Calculated properties

Ti2SiPTe2 (P-4m2) by rVV10 -> K0 52 GPa
Ti-Ni-Al compound Ti2Ni3Al (P4/mmm) by PET-OMat-S (machine-learned potential) -> K0 152 GPa
MgHfPd2 (Fm-3m) by GGA-PBEsol -> K0 144 GPa
Nb2RhSi2 (P4/mbm) by PET-OMat-S (machine-learned potential) -> K0 190 GPa
Zr4Zn3In (P4/mmm) by SevenNet-0 (machine-learned potential) -> K0 89 GPa
Zn3In3AsP2Te3 (Cm) by GGA-PBEsol -> K0 56 GPa
Sc6Sn2C (scandium tin carbide) (Fm-3m) by GGA-PBEsol -> K0 82 GPa
Mg2CdZnS4 (magnesium cadmium zinc sulfide) (I-42m) by PET-OMAD-S (machine-learned potential) -> K0 62 GPa
Na2InSbBr6 (R3) by GGA-PBEsol -> K0 17 GPa
Pb2ZnO2BrCl (Cm) by rVV10 -> K0 43 GPa
Pd-In-Ni-Sn compound PdInNiSn2 (P3m1) by GGA-PBEsol -> K0 101 GPa
Ni4AgSb (nickel silver antimonide) (C2/m) by GGA-PBEsol -> K0 180 GPa
Hf2WSb (hafnium tungsten antimonide) (P4/mmm) by GGA-PBEsol -> K0 154 GPa
Zn4S2SeTe (P3m1) by BEEF-vdW -> K0 53 GPa
Ti-Nb-Mo compound TiNbMo3 (R3m) by MACE-MPA-0 (machine-learned potential) -> K0 234 GPa
CrAlCl6 (chromium aluminum chloride) (R-3) by GGA-PBEsol -> K0 42 GPa